DFT results

formula; space group; case; theory; remark; result
In2SeS; P-3m1; freestanding sheet, 1-layer slab; PBE; doubtful; conduction band minimum below the vacuum level 4.73 eV
LiBiBa6N2; P-6m2; -; AM05; doubtful; electronic density of states near the Fermi level (within about 0.4 eV) 0.557 states/eV per atom
Ga4P3N; P-43m; -; LDA; -; calculated energy gap 0.00 eV
monoclinic hafnium dioxide; -; neutral O-site vacancy (VO) (4-fold site), Hf-rich limit, 24-atom supercell; PBE; -; defect formation enthalpy ΔHf 0.99 eV